Simulation summary

Task: estimate the DFT (r2SCAN) result for interstitial-type N defect near the boundary of a SiO2 layer on Si3N4 (d = 1.2 Å from interface 1 into a-SiO2, bonding: 1 N (q = +3), 3 Si (q = -3)) (remark: one site in one model; includes a wider rearrangement of the stack; the defect moves or rebonds away from this site; its depth differs with its charge; the same calculation in HSE06 missed its lab check).
Answer: defect effective U parameter centered on charge state -1 1.87 eV